Cs2K2PSb3Zn4 (space group Cm) | GGA-PBEsol | volume: 31.1 Å³ per atom
Cs2HPbSb (space group P21/m) | GGA-PBEsol | volume: 38.3 Å³ per atom
C3CaMg (space group Pmn21) | AM05 | volume: 14.5 Å³ per atom
Pd3Sr2 (space group Cmce) | MACE-MPA-0 (machine-learned potential) | volume: 24.3 Å³ per atom
Mg2O4Zr (space group C2/m) | HSE06 hybrid DFT | volume: 12.8 Å³ per atom
BaNi3 (space group R-3m) | GGA-PBEsol | volume: 18.7 Å³ per atom
BCuS2 (space group P21) | PET-OMat-S (machine-learned potential) | volume: 15.9 Å³ per atom
Au2Cu2SbSn (space group I4mm) | GGA-PBEsol | volume: 18.0 Å³ per atom
C3O9PbSr2 (space group C2) | GGA-PBEsol | volume: 14.0 Å³ per atom
CdSe5Sn5Te (space group Cm) | PET-MAD-S 1.6 (machine-learned potential) | volume: 28.1 Å³ per atom
Hf3NbO (space group R-3m) | GGA-PBEsol | volume: 17.1 Å³ per atom
Cs2InCrI6 (space group Fm-3m) | r2SCAN meta-GGA (remark: not the ground state) | volume: 43.2 Å³ per atom
Cl2HRb3 (space group P-3m1) | HSE06 hybrid DFT | volume: 34.0 Å³ per atom
CdLiRbSe2 (space group I-4m2) | GGA-PBEsol | volume: 26.2 Å³ per atom
AgBiPd6 (space group P4/mmm) | r2SCAN+rVV10 | volume: 16.1 Å³ per atom
YNiGe3 (space group Cmmm) | PET-OMAD-S (machine-learned potential) | volume: 17.5 Å³ per atom